With r2SCAN+rVV10, we obtain for a surface O atom (bonded to H and Si, and to Zr of the adsorbate; 0.1 Å above the adsorbate-free surface's top heavy atom; one of 2 alike) beside intact adsorbed ZrF4 on (101)-oriented α-cristobalite SiO2 with a single-silanol surface concentration of 4.9 × 10¹⁴ cm⁻² (surface concentration Γ = 0.61 nm⁻²) an interatomic distance between bonded O and H atoms of 0.97 Å, an interatomic distance between bonded O and Si atoms of 1.66 Å and a distance from surface O to the bonded Zr atom of the adsorbate of 2.41 Å.
Calculations on a surface O atom (bonded to H and 2 Al; donating an H bond to O; 2.5 Å below the adsorbate-free surface's top heavy atom) beside intact adsorbed SiH2I2 on a-Al2O3 (7.2 OH/nm²) (surface concentration Γ = 0.90 nm⁻²) with r2SCAN+rVV10 (remark: one small patch, and a learned potential made the glass; the surface is metastable, as it has a lower form; partly dissociated, with a bond stretched by over 18%; a bond of the surface opens) yield an interatomic distance between bonded O and H atoms of 1.01 Å, an interatomic distance between bonded O and Al atoms of 1.80 Å and a H···O hydrogen-bond length (as donor) of 1.61 Å.
Calculations on an O atom (in CH4AlO; bonded to H and Al; accepting an H bond from O) of the adsorbed product of the step O-AlMe2* + H2O → O-AlMe(OH)* + CH4 (earlier: AlMe3 monomer binds at O-H and loses Me as CH4) on a-InGaZnO4 (6.9 OH/nm²) (surface concentration Γ = 0.86 nm⁻²) with r2SCAN+rVV10 (remark: one small patch, and a learned potential made the glass; the surface is metastable, as it has a lower form; the product may have lower forms) yield an interatomic distance between bonded O and H atoms of 0.96 Å, an interatomic distance between bonded O and Al atoms of 1.74 Å, a H-to-acceptor distance in the hydrogen bond received from oxygen of 1.76 Å and a height above the topmost non-hydrogen atom of the adsorbate-free surface of -0.1 Å.